| Compound | Symmetry | Case | Functional | Remark | Result |
|---|---|---|---|---|---|
| vanadium trialuminide (VAl3) | I4/mmm | (001) face, outer planes as cut: Al2/AlV/Al2/AlV at depths of 0.0/2.1/4.1/6.2 Å, axes: 3.8 × 3.8 × 8.3 Å | rev-vdW-DF2 | not checked against measurements | workfunction 4.4 eV |
| gaseous V(SH)2⁺ | - | triplet, cation of: bis(sulfanyl)vanadium | ωB97X-D3(BJ) | - | zero-point energy correction 0.493 eV; lowest harmonic vibrational wavenumber 124 cm^-1; highest harmonic frequency 2696 cm^-1 |
| hydroxylated α-cristobalite SiO2(101) with 4.9 single silanols per nm² | - | reaction O-H* + Hf(MeCp)2Me(OMe) → O-Hf(MeCp)2Me* + MeOH (first ligand exchange), slab model with a 1.63 nm² lateral cell | transition-state theory on rev-vdW-DF2//r2SCAN+rVV10 | r2SCAN+rVV10 missed its lab check on barriers | log₁₀ of the first-order rate constant for reaction from the adsorbed state, in s⁻¹, at 100 °C 7.9; log₁₀ of the first-order rate constant for reaction from the adsorbed state, in s⁻¹, at 200 °C 8.8; log₁₀ of the first-order rate constant for reaction from the adsorbed state, in s⁻¹, at 300 °C 9.3; log₁₀ of the first-order rate constant for reaction from the adsorbed state, in s⁻¹, at 400 °C 9.7 |
| gaseous Sn(OH)(dmamp)⁻ | - | doublet, rearranged, anion of: (1-dimethylamino-2-methyl-2-propoxo)(hydroxo)tin | ωB97X-D3(BJ) | - | zero-point energy correction 5.746 eV |
| rhombohedral yttrium oxyfluoride | R-3m | ruthenium-on-yttrium substitution | DFT-r2SCAN | - | QTAIM charge of the Ru atom with the defect in the -3 charge state 0.20 e |
| H atom elimination from InH3 upon gas-phase electron capture to leave the InH2⁻ anion | - | - | PBE0-D3(BJ)//ωB97X-D3(BJ) | not checked against measurements | thermochemical threshold Eth(0 K) 1.59 eV |
| W at the Σ13 (510)[001] symmetric tilt grain boundary in bcc Mo | - | substituting for Mo, 3.95 solute atoms per nm² | PBEsol + Landauer transport | the same calculation in r2SCAN missed its lab check on pure metals' clean boundaries; the solute hardly binds there; the solute's site lies off the boundary plane; may not be converged | change in specific resistance relative to the clean grain boundary 0.023 fΩ m²; RA 0.583 fΩ m²; mean probability of electron backscattering at the interface 42.6 %; G/A (Landauer) 0.7306 ×10¹⁵ S/m² |
| InGaZnO4 quenched into the amorphous state at 270 K ps⁻¹ | - | O atom (bonded to 1 In and 2 Ga; to 1 In, 2 Ga and 1 Zn without the defect; 2.73 Å from the defect) at an O vacancy holding one H (charge -1; as H on metal; the missing O was bonded to 2 In and 2 Zn; nearest metals Zn at 1.8 Å, In at 2.1 Å, Zn at 2.1 Å, In at 2.4 Å and Ga at 3.3 Å) | HSE06 on r2SCAN geometries | such values missed their lab check; a learned potential made the glass; it may ionize in a larger cell; metals trap two of the electrons, and in HSE06 such forms are almost never as stable as charge +1 | C_Q(¹⁷O) 3.92 MHz |